Q: What does r2SCAN+rVV10//rev-vdW-DF2 give for the reaction Rh(C2H4)2(acac)* → Rh(CH3C(O)CHC(CH2)O)(C2H4)2* + H* on Rh(111) precovered with 23.5 B per nm² (1.57 nm² cell, acac: acetylacetonate) (remark: the same calculation in rev-vdW-DF2 missed its lab check on clean surfaces' barriers; an adsorbed state may be short-lived; the layer has a lower arrangement that the search missed; the search may have missed a lower arrangement of the layer; the slab's lower magnetic state isn't used)?
A: The Ea from the adsorbed reactant is 1.35 eV.

Q: What does rev-vdW-DF2 give for the reaction CH3C(O)CHCHC(CC)CC* → CH2C(O)CHCHC(CC)CC* + H* on Ru(10-11) (remark: this method missed its lab check; the barrier may be far too high, as the path may not begin at the reactant's lowest pose)?
A: The Ea from the adsorbed reactant is 0.60 eV.

Task: estimate the optB88-vdW//rev-vdW-DF2 result for the reaction MoBr2* → MoBr* + Br* on Mo(111) (remark: the same calculation in rev-vdW-DF2 missed its lab check; the saddle is mainly another motion than the bond's breaking).
Answer: Ea from the adsorbed reactant 0.23 eV

Q: What does r2SCAN+rVV10//rev-vdW-DF2 give for the elementary step CFO* + * → CF* + O* on Ir(111) (remark: the same calculation in rev-vdW-DF2 missed its lab check)?
A: The Ea from the adsorbed reactant is 1.88 eV.

Q: What does optB88-vdW//rev-vdW-DF2 give for H₂O* → OH* + H* on the Mo/Si-terminated (110) surface of tetragonal MoSi₂ (remark: the same calculation in rev-vdW-DF2 missed its lab check)?
A: The Ea from the adsorbed reactant is 0.99 eV and the transition-state energy relative to the gas-phase reactant is 0.27 eV.